First-principles data

At the r2SCAN+rVV10 on r2SCAN geometries level, decohesion at a (100) layer of interstitial carbon atoms in Mo (Im3̄m) (2.52 C atoms/nm² (1 per 4 primitive surface cells), charge-neutral supercell, cleaved between atomic layers 1.58 Å apart) (remark: not checked against measurements; r2SCAN probably overstates the clean faces' magnetism) shows a segregation energy per C atom from the bulk to the relaxed fracture surface (negative for an embrittler) of -2.58 eV, a relative change in relaxed work of separation with respect to the pure crystal of -13.9 % and a relaxed W_sep (total for the two surfaces) of 6.44 J/m². At the LAK on r2SCAN geometries level, an O atom (bonded to 3 In; 3.10 Å from the defect) at an O vacancy holding one H (charge -1; as H on metal; the missing O was bonded to 4 In; nearest metals In at 1.9 Å, In at 1.9 Å, In at 2.2 Å, In at 2.7 Å and In at 3.9 Å) in amorphous In-Ga-Zn oxide (In:Ga:Zn = 4:1:1) (remark: such values missed their lab check; a learned potential made the glass; it may ionize in a larger cell; metals trap two of the electrons, and in HSE06 such forms are almost never as stable as charge +1) shows a ¹⁷O QCC (C_Q) of 4.66 MHz.